Task: estimate the LAK + Boltzmann transport with a constant relaxation time result for orthorhombic La2Te5 [Cmcm] (geometry optimized at the r²SCAN level, axis convention a < c < b) (remark: the same calculation in r2SCAN missed its lab check on Hall coefficients for a constant mean free path; without dispersion, so weakly bound layers or chains may lie too far apart; the mean Hall coefficient's sign depends on the scattering that is assumed; may not be converged; so anisotropic that a polycrystal's value can lie far from the mean; numerically unsure, as it hardly conducts in one direction).
Answer: ordinary Hall effect (OHE) coefficient in a weak a-axis magnetic field at 295 K (negative for electrons) -4.78 ×10⁻¹⁰ m³/C, weak-field ordinary Hall coefficient at 295 K with the magnetic field along the b axis 1.01 ×10⁻¹⁰ m³/C, initial slope dρ_H/dB of the ordinary Hall resistivity at 295 K for B ∥ c (negative if electron-like) -14.8 ×10⁻¹⁰ m³/C and ordinary ⟨RH⟩ (295 K, B → 0, orientation average) -6.20 ×10⁻¹⁰ m³/C

Q: What does PBEsol + Boltzmann transport with electron-phonon scattering give for cubic Ag [Fm-3m] (remark: the same calculation in r2SCAN missed its lab check on Hall coefficients for a constant mean free path)?
A: The initial slope dρ_H/dB of the ordinary Hall resistivity at 295 K (negative if electron-like) is -0.749 ×10⁻¹⁰ m³/C and the Hall mobility limited by electron-phonon scattering at T = 295 K is 47 cm² V⁻¹ s⁻¹.

Q: What does PBEsol + Boltzmann transport with a constant relaxation time give for Td-NbIrTe4 [Pmn21] (r2SCAN structure, axes a < b < c) (remark: the same calculation in r2SCAN missed its lab check on Hall coefficients for a constant mean free path; without dispersion, so weakly bound layers or chains may lie too far apart; so anisotropic that a polycrystal's value can lie far from the mean)?
A: The ordinary Hall effect (OHE) coefficient in a weak a-axis magnetic field at 295 K (negative for electrons) is 103 ×10⁻¹⁰ m³/C, the weak-field ordinary Hall coefficient at 295 K with the magnetic field along the b axis is 75.4 ×10⁻¹⁰ m³/C, the initial slope dρ_H/dB of the ordinary Hall resistivity at 295 K for B ∥ c (negative if electron-like) is -95.1 ×10⁻¹⁰ m³/C and the ordinary ⟨RH⟩ (295 K, B → 0, orientation average) is 27.6 ×10⁻¹⁰ m³/C.

Q: What does LAK + Boltzmann transport with a constant relaxation time give for hexagonal Li3Zn2Sn4 [P6_3/mmc] (structure optimized with r2SCAN) (remark: the same calculation in r2SCAN missed its lab check on Hall coefficients for a constant mean free path)?
A: The ordinary Hall effect (OHE) coefficient in a weak a-axis magnetic field at 295 K (negative for electrons) is 16.0 ×10⁻¹⁰ m³/C, the initial slope dρ_H/dB of the ordinary Hall resistivity at 295 K for B ∥ c (negative if electron-like) is 13.9 ×10⁻¹⁰ m³/C and the ordinary ⟨RH⟩ (295 K, B → 0, orientation average) is 15.3 ×10⁻¹⁰ m³/C.

Q: What does LAK + Boltzmann transport with a constant mean free path give for cubic Hf3Au2Al [Fd-3m] (structure optimized with r2SCAN) (remark: the same calculation in r2SCAN missed its lab check)?
A: The initial slope dρ_H/dB of the ordinary Hall resistivity at 295 K (negative if electron-like) is -0.141 ×10⁻¹⁰ m³/C.

Q: What does r2SCAN+SOC + Boltzmann transport with a constant mean free path give for BaPb3-type YAl3 (structure optimized with r2SCAN) (remark: the same calculation in r2SCAN missed its lab check; the mean Hall coefficient's sign depends on the scattering that is assumed)?
A: The ordinary Hall effect (OHE) coefficient in a weak a-axis magnetic field at 295 K (negative for electrons) is 3.07 ×10⁻¹⁰ m³/C, the initial slope dρ_H/dB of the ordinary Hall resistivity at 295 K for B ∥ c (negative if electron-like) is -5.79 ×10⁻¹⁰ m³/C and the ordinary ⟨RH⟩ (295 K, B → 0, orientation average) is 0.119 ×10⁻¹⁰ m³/C.

Q: What does HSE06 + Boltzmann transport with a constant mean free path give for hexagonal WRh3 [P6_3/mmc] (structure optimized with r2SCAN) (remark: the same calculation in r2SCAN missed its lab check)?
A: The ordinary Hall effect (OHE) coefficient in a weak a-axis magnetic field at 295 K (negative for electrons) is 0.968 ×10⁻¹⁰ m³/C, the initial slope dρ_H/dB of the ordinary Hall resistivity at 295 K for B ∥ c (negative if electron-like) is 3.42 ×10⁻¹⁰ m³/C and the ordinary ⟨RH⟩ (295 K, B → 0, orientation average) is 1.79 ×10⁻¹⁰ m³/C.

Task: estimate the HSE06 + Boltzmann transport with a constant relaxation time result for hexagonal Bi2Nb3S6 [P6_3/mcm] (structure optimized with r2SCAN) (remark: the same calculation in r2SCAN missed its lab check on Hall coefficients for a constant mean free path).
Answer: ordinary Hall effect (OHE) coefficient in a weak a-axis magnetic field at 295 K (negative for electrons) 10.5 ×10⁻¹⁰ m³/C, initial slope dρ_H/dB of the ordinary Hall resistivity at 295 K for B ∥ c (negative if electron-like) 34.9 ×10⁻¹⁰ m³/C and ordinary ⟨RH⟩ (295 K, B → 0, orientation average) 18.6 ×10⁻¹⁰ m³/C

Q: What does r2SCAN + Boltzmann transport with a constant mean free path give for tetragonal LaCuSb2 [P4/nmm] (structure optimized with r2SCAN) (remark: this method missed its lab check; without dispersion, so weakly bound layers or chains may lie too far apart; the mean Hall coefficient's sign depends on the scattering that is assumed; so anisotropic that a polycrystal's value can lie far from the mean)?
A: The ordinary Hall effect (OHE) coefficient in a weak a-axis magnetic field at 295 K (negative for electrons) is 12.2 ×10⁻¹⁰ m³/C, the initial slope dρ_H/dB of the ordinary Hall resistivity at 295 K for B ∥ c (negative if electron-like) is 5.84 ×10⁻¹⁰ m³/C and the ordinary ⟨RH⟩ (295 K, B → 0, orientation average) is 10.1 ×10⁻¹⁰ m³/C.

Task: estimate the LAK + Boltzmann transport with a constant mean free path result for hexagonal Zr5Pb3Sn [P6_3/mcm] (structure optimized with r2SCAN) (remark: the same calculation in r2SCAN missed its lab check; so anisotropic that a polycrystal's value can lie far from the mean).
Answer: ordinary Hall effect (OHE) coefficient in a weak a-axis magnetic field at 295 K (negative for electrons) -0.477 ×10⁻¹⁰ m³/C, initial slope dρ_H/dB of the ordinary Hall resistivity at 295 K for B ∥ c (negative if electron-like) 7.69 ×10⁻¹⁰ m³/C and ordinary ⟨RH⟩ (295 K, B → 0, orientation average) 2.25 ×10⁻¹⁰ m³/C

Task: estimate the LAK + Boltzmann transport with a constant mean free path result for cubic ScCu4Sn [F-43m] (structure optimized with r2SCAN) (remark: the same calculation in r2SCAN missed its lab check; the lattice has imaginary phonons at 295 K in one or more functionals).
Answer: initial slope dρ_H/dB of the ordinary Hall resistivity at 295 K (negative if electron-like) -2.52 ×10⁻¹⁰ m³/C

Task: estimate the r2SCAN+SOC + Boltzmann transport with a constant mean free path result for hexagonal Ta2N [P-31m] (structure optimized with r2SCAN) (remark: the same calculation in r2SCAN missed its lab check; so anisotropic that a polycrystal's value can lie far from the mean).
Answer: ordinary Hall effect (OHE) coefficient in a weak a-axis magnetic field at 295 K (negative for electrons) -0.654 ×10⁻¹⁰ m³/C, initial slope dρ_H/dB of the ordinary Hall resistivity at 295 K for B ∥ c (negative if electron-like) -0.058 ×10⁻¹⁰ m³/C and ordinary ⟨RH⟩ (295 K, B → 0, orientation average) -0.456 ×10⁻¹⁰ m³/C

Task: estimate the r2SCAN+SOC + Boltzmann transport with a constant mean free path result for Rh3Te4 [C2/m] (r2SCAN structure, axes b < c < a) (remark: the same calculation in r2SCAN missed its lab check; a component's sign depends on the scattering that is assumed).
Answer: ordinary ⟨RH⟩ (295 K, B → 0, orientation average) 4.72 ×10⁻¹⁰ m³/C

Q: What does HSE06 + Boltzmann transport with a constant relaxation time give for LiIrAl2 [Fm-3m] (r2SCAN structure) (remark: the same calculation in r2SCAN missed its lab check on Hall coefficients for a constant mean free path)?
A: The initial slope dρ_H/dB of the ordinary Hall resistivity at 295 K (negative if electron-like) is 0.703 ×10⁻¹⁰ m³/C.

Task: estimate the r2SCAN + Boltzmann transport with a constant relaxation time result for monoclinic La3RuI3 [P2_1/m] (r2SCAN cell and atomic positions, with c > a > b) (remark: this method missed its lab check on Hall coefficients for a constant mean free path; without dispersion, so weakly bound layers or chains may lie too far apart; its Fermi surface is small, so slight doping could change this greatly; it has a gap, or nearly one, in some functional, so may be no metal; so anisotropic that a polycrystal's value can lie far from the mean).
Answer: ordinary ⟨RH⟩ (295 K, B → 0, orientation average) 324 ×10⁻¹⁰ m³/C

Task: estimate the PBEsol + Boltzmann transport with a constant mean free path result for tetragonal LaPtGe [I4_1md] (structure optimized with r2SCAN) (remark: the same calculation in r2SCAN missed its lab check).
Answer: ordinary Hall effect (OHE) coefficient in a weak a-axis magnetic field at 295 K (negative for electrons) 3.28 ×10⁻¹⁰ m³/C, initial slope dρ_H/dB of the ordinary Hall resistivity at 295 K for B ∥ c (negative if electron-like) -0.302 ×10⁻¹⁰ m³/C and ordinary ⟨RH⟩ (295 K, B → 0, orientation average) 2.09 ×10⁻¹⁰ m³/C

Task: estimate the r2SCAN+SOC + Boltzmann transport with a constant mean free path result for A15 Nb3Pt (structure optimized with r2SCAN) (remark: the same calculation in r2SCAN missed its lab check; the lattice has imaginary phonons at 295 K in one or more functionals; the mean Hall coefficient's sign depends on the scattering that is assumed).
Answer: initial slope dρ_H/dB of the ordinary Hall resistivity at 295 K (negative if electron-like) 0.118 ×10⁻¹⁰ m³/C

Task: estimate the HSE06 + Boltzmann transport with a constant mean free path result for orthorhombic La3Ru8B6 [Fmmm] (r²SCAN geometry, a < b < c setting) (remark: the same calculation in r2SCAN missed its lab check; a component's sign depends on the scattering that is assumed).
Answer: ordinary Hall effect (OHE) coefficient in a weak a-axis magnetic field at 295 K (negative for electrons) -2.00 ×10⁻¹⁰ m³/C, weak-field ordinary Hall coefficient at 295 K with the magnetic field along the b axis 0.377 ×10⁻¹⁰ m³/C, initial slope dρ_H/dB of the ordinary Hall resistivity at 295 K for B ∥ c (negative if electron-like) 0.102 ×10⁻¹⁰ m³/C and ordinary ⟨RH⟩ (295 K, B → 0, orientation average) -0.507 ×10⁻¹⁰ m³/C

Task: estimate the LAK + Boltzmann transport with a constant relaxation time result for Chevrel-phase Mo3S4 (structure optimized with r2SCAN) (remark: the same calculation in r2SCAN missed its lab check on Hall coefficients for a constant mean free path; the mean Hall coefficient's sign depends on the scattering that is assumed).
Answer: ordinary Hall effect (OHE) coefficient in a weak a-axis magnetic field at 295 K (negative for electrons) -2.41 ×10⁻¹⁰ m³/C, initial slope dρ_H/dB of the ordinary Hall resistivity at 295 K for B ∥ c (negative if electron-like) 16.0 ×10⁻¹⁰ m³/C and ordinary ⟨RH⟩ (295 K, B → 0, orientation average) 3.72 ×10⁻¹⁰ m³/C

Q: What does PBEsol + Boltzmann transport with a constant relaxation time give for tetragonal Zr2Ni2Sn [P4_2/mnm] (structure optimized with r2SCAN) (remark: the same calculation in r2SCAN missed its lab check on Hall coefficients for a constant mean free path; the mean Hall coefficient's sign depends on the scattering that is assumed)?
A: The ordinary Hall effect (OHE) coefficient in a weak a-axis magnetic field at 295 K (negative for electrons) is -0.453 ×10⁻¹⁰ m³/C, the initial slope dρ_H/dB of the ordinary Hall resistivity at 295 K for B ∥ c (negative if electron-like) is -2.14 ×10⁻¹⁰ m³/C and the ordinary ⟨RH⟩ (295 K, B → 0, orientation average) is -1.02 ×10⁻¹⁰ m³/C.

Task: estimate the LAK + Boltzmann transport with a constant relaxation time result for HfNi2Si2 [I4/mmm] (r2SCAN structure) (remark: the same calculation in r2SCAN missed its lab check on Hall coefficients for a constant mean free path).
Answer: ordinary Hall effect (OHE) coefficient in a weak a-axis magnetic field at 295 K (negative for electrons) 1.13 ×10⁻¹⁰ m³/C, initial slope dρ_H/dB of the ordinary Hall resistivity at 295 K for B ∥ c (negative if electron-like) 0.295 ×10⁻¹⁰ m³/C and ordinary ⟨RH⟩ (295 K, B → 0, orientation average) 0.850 ×10⁻¹⁰ m³/C

Q: What does LAK + Boltzmann transport with a constant mean free path give for B2 ZrOs (structure optimized with r2SCAN) (remark: the same calculation in r2SCAN missed its lab check)?
A: The initial slope dρ_H/dB of the ordinary Hall resistivity at 295 K (negative if electron-like) is 4.03 ×10⁻¹⁰ m³/C.

Task: estimate the r2SCAN+SOC + Boltzmann transport with a constant mean free path result for tetragonal LuRh4B4 [P4_2/nmc] (structure optimized with r2SCAN) (remark: the same calculation in r2SCAN missed its lab check).
Answer: ordinary Hall effect (OHE) coefficient in a weak a-axis magnetic field at 295 K (negative for electrons) -0.348 ×10⁻¹⁰ m³/C, initial slope dρ_H/dB of the ordinary Hall resistivity at 295 K for B ∥ c (negative if electron-like) -2.52 ×10⁻¹⁰ m³/C and ordinary ⟨RH⟩ (295 K, B → 0, orientation average) -1.07 ×10⁻¹⁰ m³/C

Task: estimate the PBEsol + Boltzmann transport with a constant relaxation time result for NiAs-type PdTe (structure optimized with r2SCAN) (remark: the same calculation in r2SCAN missed its lab check on Hall coefficients for a constant mean free path; the mean Hall coefficient's sign depends on the scattering that is assumed).
Answer: ordinary Hall effect (OHE) coefficient in a weak a-axis magnetic field at 295 K (negative for electrons) 1.89 ×10⁻¹⁰ m³/C, initial slope dρ_H/dB of the ordinary Hall resistivity at 295 K for B ∥ c (negative if electron-like) -1.09 ×10⁻¹⁰ m³/C and ordinary ⟨RH⟩ (295 K, B → 0, orientation average) 0.898 ×10⁻¹⁰ m³/C

Task: estimate the LAK + Boltzmann transport with a constant relaxation time result for Lu2ReC2 [Pnma] (r2SCAN structure, axes b < a < c) (remark: the same calculation in r2SCAN missed its lab check on Hall coefficients for a constant mean free path).
Answer: ordinary Hall effect (OHE) coefficient in a weak a-axis magnetic field at 295 K (negative for electrons) -3.85 ×10⁻¹⁰ m³/C, weak-field ordinary Hall coefficient at 295 K with the magnetic field along the b axis 10.6 ×10⁻¹⁰ m³/C, initial slope dρ_H/dB of the ordinary Hall resistivity at 295 K for B ∥ c (negative if electron-like) -4.54 ×10⁻¹⁰ m³/C and ordinary ⟨RH⟩ (295 K, B → 0, orientation average) 0.732 ×10⁻¹⁰ m³/C

Task: estimate the PBEsol + Boltzmann transport with a constant mean free path result for C14 YOs2 [P63/mmc] (r2SCAN structure) (remark: the same calculation in r2SCAN missed its lab check; a component's sign depends on the scattering that is assumed).
Answer: ordinary Hall effect (OHE) coefficient in a weak a-axis magnetic field at 295 K (negative for electrons) 1.13 ×10⁻¹⁰ m³/C, initial slope dρ_H/dB of the ordinary Hall resistivity at 295 K for B ∥ c (negative if electron-like) 1.96 ×10⁻¹⁰ m³/C and ordinary ⟨RH⟩ (295 K, B → 0, orientation average) 1.41 ×10⁻¹⁰ m³/C

Q: What does LAK + Boltzmann transport with a constant mean free path give for tetragonal RbAgF3 [I4/mcm] (structure optimized with r2SCAN) (remark: the same calculation in r2SCAN missed its lab check; the mean Hall coefficient's sign depends on the scattering that is assumed)?
A: The ordinary Hall effect (OHE) coefficient in a weak a-axis magnetic field at 295 K (negative for electrons) is -6.72 ×10⁻¹⁰ m³/C, the initial slope dρ_H/dB of the ordinary Hall resistivity at 295 K for B ∥ c (negative if electron-like) is 3.23 ×10⁻¹⁰ m³/C and the ordinary ⟨RH⟩ (295 K, B → 0, orientation average) is -3.41 ×10⁻¹⁰ m³/C.

Task: estimate the LAK + Boltzmann transport with a constant mean free path result for hexagonal ScAuGe [P6_3mc] (structure optimized with r2SCAN) (remark: the same calculation in r2SCAN missed its lab check; a component's sign depends on the scattering that is assumed).
Answer: ordinary Hall effect (OHE) coefficient in a weak a-axis magnetic field at 295 K (negative for electrons) -31.8 ×10⁻¹⁰ m³/C, initial slope dρ_H/dB of the ordinary Hall resistivity at 295 K for B ∥ c (negative if electron-like) 140 ×10⁻¹⁰ m³/C and ordinary ⟨RH⟩ (295 K, B → 0, orientation average) 25.5 ×10⁻¹⁰ m³/C

Q: What does r2SCAN + Boltzmann transport with a constant mean free path give for monoclinic Ca6Cu2Sn7 [C2/m] (r2SCAN-optimized geometry with lattice parameters b < c < a) (remark: this method missed its lab check; so anisotropic that a polycrystal's value can lie far from the mean)?
A: The ordinary ⟨RH⟩ (295 K, B → 0, orientation average) is 11.8 ×10⁻¹⁰ m³/C.

Task: estimate the HSE06 + Boltzmann transport with a constant mean free path result for ZrRhSn [P-62m] (r2SCAN structure) (remark: the same calculation in r2SCAN missed its lab check; so anisotropic that a polycrystal's value can lie far from the mean; numerically unsure, as it hardly conducts in one direction).
Answer: ordinary Hall effect (OHE) coefficient in a weak a-axis magnetic field at 295 K (negative for electrons) 16.8 ×10⁻¹⁰ m³/C, initial slope dρ_H/dB of the ordinary Hall resistivity at 295 K for B ∥ c (negative if electron-like) 45.4 ×10⁻¹⁰ m³/C and ordinary ⟨RH⟩ (295 K, B → 0, orientation average) 26.3 ×10⁻¹⁰ m³/C

Task: estimate the PBEsol + Boltzmann transport with a constant mean free path result for tetragonal CaGa4 [I4/mmm] (structure optimized with r2SCAN) (remark: the same calculation in r2SCAN missed its lab check; so anisotropic that a polycrystal's value can lie far from the mean).
Answer: ordinary Hall effect (OHE) coefficient in a weak a-axis magnetic field at 295 K (negative for electrons) -0.539 ×10⁻¹⁰ m³/C, initial slope dρ_H/dB of the ordinary Hall resistivity at 295 K for B ∥ c (negative if electron-like) 6.71 ×10⁻¹⁰ m³/C and ordinary ⟨RH⟩ (295 K, B → 0, orientation average) 1.88 ×10⁻¹⁰ m³/C

Q: What does r2SCAN + Boltzmann transport with a constant mean free path give for cubic PdBe5 [F-43m] (structure optimized with r2SCAN) (remark: this method missed its lab check)?
A: The initial slope dρ_H/dB of the ordinary Hall resistivity at 295 K (negative if electron-like) is 7.37 ×10⁻¹⁰ m³/C.